{"formula": "cubic VCo", "sg": "Pm-3m", "xc": "BLYP", "E_f [eV atom⁻¹]": -0.09}
{"formula": "orthorhombic ZnGa2PbN4", "sg": "Pmm2", "xc": "PET-OMat-S (machine-learned potential)", "E_f [eV atom⁻¹]": 0.02}
{"formula": "trigonal NiPTe", "sg": "P3m1", "xc": "rVV10", "E_f [eV atom⁻¹]": -0.06}
{"formula": "orthorhombic Ti3NbC2N2", "sg": "Cmmm", "xc": "r²SCAN+SOC", "E_f [eV atom⁻¹]": -1.40}